Computed values

Formula  Space group  Method  Calculated band gap [eV]
CdZn3(CN2)4  C2  r²SCAN+rVV10  2.6
ZnSi7P2  I-4m2  DFT-HSE06  0.8
CaTi2O5  Cmcm, no. 63  an optimally tuned hybrid  4.4
BaB3N3F2  P-1  DFT-HSE06  5.7